{"compound": "amorphous SiO2 bearing 1.4 free OH groups per nm²", "system": "ligand transfer O* + PCl3 → O-PCl2* + Cl*, which hands Cl to a top Si atom (originally bonded to 4 O), 1.45 nm² surface cell", "method": "r2SCAN+rVV10", "remark": "one patch of a glass that a learned potential made; the site is in a strained three-membered ring; the surface is metastable, as it has a lower form", "ZPE correction to E_a (from the adsorbed state) [eV]": 0.00, "change in zero-point energy from the separated reactants to the transition state [eV]": 0.02, "zero-point correction to the adsorption energy before reaction [eV]": 0.02, "difference in zero-point vibrational energy between the product and the separated reactants [eV]": 0.04}